Computed values

We ran r²SCAN+rVV10 on a free-standing (100) film of 6 cation layers cut from antipolar orthorhombic (Pbca) Hf0.5Zr0.5O2 (indexed on a 10.0 × 5.2 × 5.1 Å cell, Hf and Zr in alternate planes, with 2 H2O taken up on each face per 27 Å² cell) (remark: this method missed its lab check) and found that its γ_surf (mean of both faces, relative to the crystal and free H2O at 0 K) is -0.09 J/m² and its energy of adsorption on the initially bare film, per H2O (negative when energetically favoured) is -1.924 eV. When a slab model of the monoclinic HfO2 (001) surface (P21/c, free-standing, 6 cation layers) (at +1.5% biaxial strain, bare) is calculated with one-shot HSE06 on r²SCAN+rVV10 orbitals and geometries (remark: not checked against measurements), the γ_surf (mean of both faces, relative to the equally strained crystal) is 1.65 J/m², the relative energy (unstrained monoclinic P21/c bulk taken as zero) is 488.0 meV per cation and the bulk energy change from the unstrained monoclinic (P21/c) phase to the parent crystal at the slab's strain is 21.3 meV per cation. When a T-phase (P42/nmc) ZrO2 (110) film with 6 layers of metal ions and vacuum on both sides (indexed on a 3.6 × 3.6 × 5.2 Å cell, with 2 × (O added as a peroxide) on each face per 26 Å² cell) is calculated with r²SCAN on r²SCAN+rVV10 geometries (remark: not checked against measurements), the γ_surf (mean of both faces, relative to the crystal and free O2 at 0 K) is 1.86 J/m², the E_rel w.r.t. monoclinic P21/c bulk and O2(g) at 0 K is 591.0 meV per cation, the bulk energy of the parent phase with respect to monoclinic P21/c bulk is 79.8 meV per cation, the reaction energy per O added to the bare film as a peroxide from O2 (negative if favourable) is -0.014 eV and the magnitude of the vacuum-level step across the film is 0.01 eV.